Simulation summary

CrAg8Sb7S8 [No. 1]
functional: r2SCAN+rVV10
remark: the magnetic order is undecided
magnetic moment: 0.12 μB/atom

Li4Sr3Ge2N6 [C2/m]
functional: r²SCAN
magnetic moment: 0.00 μB/atom